First-principles data

compound, space group, theory, formation energy [eV/atom]
In3Te4, No. 12, PET-OMat-S (machine-learned potential), -0.26
Co4CP, Fddd, PET-OMat-S (machine-learned potential), -0.14